Calculations on the band of the rock of CH3 bonded to Si (mixed with the antisymmetric Si-C stretch of CH3 bonded to Si; the 2nd highest in wavenumber of 3 such; 2 modes per cell) at the reacting site before the step O-SiMe3* + ZrCp(NMe2)3 → O-Zr(C5H5)(NMe2)2* + SiMe3(NMe2) (earlier: SiMe3(NMe2) binds at O-H and loses NMe2 as HNMe2) on (101)-oriented alpha-cristobalite SiO$_{2}$ with 4.9 Q3 Si-OH surface sites per nm² (1.6 nm² cell) with r2SCAN+rVV10 (remark: such values missed their lab check in r2SCAN+rVV10) yield an ω$_{harm}$ (lowest mode of the band) of 758 cm⁻¹ and a max. harmonic freq. in the band of 767 cm⁻¹.
With r2SCAN+rVV10, we obtain for the band of the bend of CH bonded to two C and Ru (mixed with the C-C stretch of CH bonded to two C and Ru; wag of CH2 bonded to two C; the highest in wavenumber of 7 such; 2 modes per cell) at the reacting site after the step Ru(chd)(CO)3 → Ru(chd)(CO)2* + CO (chd = 1,3-cyclohexadiene) on hydroxylated α-Al$_{2}$O$_{3}$(0001) surface with 15.3 bridging OH groups per nm² (1.4 nm² cell) (remark: such values missed their lab check in r2SCAN+rVV10; the product may have lower forms) an ω$_{harm}$ (lowest mode of the band) of 1419 cm⁻¹ and a max. harmonic freq. in the band of 1446 cm⁻¹.
Calculations on the band of the rock of CH3 bonded to Si (mixed with the antisymmetric Si-C stretch of CH3 bonded to Si; the 2nd highest in wavenumber of 3 such; 2 modes per cell) at the reacting site after the step O-H* + SiMe3(NMe2) → O-SiMe3* + HNMe2 on Si(111) with a full monolayer of OH groups in on-top sites (1.2 nm² cell) with r2SCAN+rVV10 (remark: an idealized termination; the product may have lower forms) yield an ω$_{harm}$ (lowest mode of the band) of 749 cm⁻¹ and a max. harmonic freq. in the band of 769 cm⁻¹.
With r2SCAN+rVV10, we obtain for the band of the antisymmetric Pt-C stretch of CH3 bonded to Pt (2 modes per cell) at the reacting site after the step Pt(MeCp)Me3 → C9H15Pt* + H* (Pt(MeCp)Me3 dissociates at a C-H bond of the ring's methyl) on Ir(111) (clean) (1.0 nm² cell) (remark: such values missed their lab check in r2SCAN+rVV10; the product may have lower forms) an ω$_{harm}$ (lowest mode of the band) of 554 cm⁻¹ and a max. harmonic freq. in the band of 563 cm⁻¹.
With r2SCAN+rVV10, we obtain for the band of the scissor of NH2 bonded to Si (4 modes per cell) at the reacting site before the step N-H* + HfCl4 → N-HfCl3* + HCl on a-Si$_{3}$N$_{4}$ surface (4.3 NH$_{2}$ nm⁻², 4.3 NH nm⁻²) (1.2 nm² cell) (remark: such values missed their lab check in r2SCAN+rVV10; one small patch, and a learned potential made the glass) an ω$_{harm}$ (lowest mode of the band) of 1529 cm⁻¹, a max. harmonic freq. in the band of 1594 cm⁻¹, a harmonic wavenumber for polarization perpendicular to the surface of 1566 cm⁻¹ and a harmonic wavenumber ν̃ probed by an in-plane electric field of 1539 cm⁻¹.
With r2SCAN+rVV10, we obtain for the band of the rock of CH3 bonded to C (mixed with the bend of CH bonded to two C and N; C-C stretch of CH3 bonded to C; the 2nd highest in wavenumber of 8 such; 4 modes per cell) at the reacting site after the step SiH3(NiPr2) → SiH3* + NiPr2* on Mo(110) (clean) (1.1 nm² cell) (remark: such values missed their lab check in r2SCAN+rVV10; the product may have lower forms) an ω$_{harm}$ (lowest mode of the band) of 1105 cm⁻¹ and a max. harmonic freq. in the band of 1132 cm⁻¹.
With r2SCAN+rVV10, we obtain for the band of the antisymmetric Pt-C stretch of CH3 bonded to Pt (2 modes per cell) at the reacting site after the step Pt(MeCp)Me3 → C9H15Pt* + H* (Pt(MeCp)Me3 dissociates at a C-H bond of the ring's methyl) on Ru(0001) (clean) (1.0 nm² cell) (remark: such values missed their lab check in r2SCAN+rVV10; the product may have lower forms) an ω$_{harm}$ (lowest mode of the band) of 564 cm⁻¹ and a max. harmonic freq. in the band of 569 cm⁻¹.